## rhombohedral MgSi(BO3)2 (space group R-3, #148)
r²SCAN results
density of states effective mass for electrons: 1.4 m₀
effective DOS Nc (T = 300 K): 4.3e+19 per cm³
energy separation to the next conduction band: 1.62 eV
effective mass (holes): 2.1 m₀
density-of-states mass md* for holes: 5.5 m₀
valence-band effective DOS at 300 K: 3.2e+20 per cm³

## trigonal RbAgPuCl6 (space group P-31c, #163)
r2SCAN+rVV10 results
energy above the convex hull: 37 meV/atom
cohesive energy: 3.59 eV/atom
density: 3.70 g cm⁻³
spin-orbit-corrected formation energy per atom: -1.868 eV/atom